formula & symmetry & case & theory & remark & result \\
\hline
Nb7B4C4 & Immm, no. 71 & crystal structure from r²SCAN, cell edges a, b, c in order of increasing length & LAK + Boltzmann transport with a constant relaxation time & the same calculation in r2SCAN missed its lab check on Hall coefficients for a constant mean free path; so anisotropic that a polycrystal's value can lie far from the mean & ordinary low-field Hall coefficient R_H for B ∥ a at 295 K (negative for electrons) -5.91 ×10⁻¹⁰ m³/C; initial slope dρ_H/dB of the ordinary Hall resistivity for B ∥ b at 295 K (negative if electron-like) -6.10 ×10⁻¹⁰ m³/C; normal Hall coefficient at 295 K in a weak magnetic field parallel to c (negative for n-type conduction) -4.35 ×10⁻¹⁰ m³/C; direction-averaged initial slope dρ_H/dB of the ordinary Hall resistivity at 295 K (negative if electron-like) -5.45 ×10⁻¹⁰ m³/C \\
Li2Sn5 & P4/mbm & r2SCAN structure & r2SCAN + Boltzmann transport with a constant relaxation time & this method missed its lab check on Hall coefficients for a constant mean free path; a component's sign depends on the scattering that is assumed & ordinary low-field Hall coefficient R_H for B ∥ a at 295 K (negative for electrons) 0.293 ×10⁻¹⁰ m³/C; normal Hall coefficient at 295 K in a weak magnetic field parallel to c (negative for n-type conduction) 0.433 ×10⁻¹⁰ m³/C; direction-averaged initial slope dρ_H/dB of the ordinary Hall resistivity at 295 K (negative if electron-like) 0.340 ×10⁻¹⁰ m³/C \\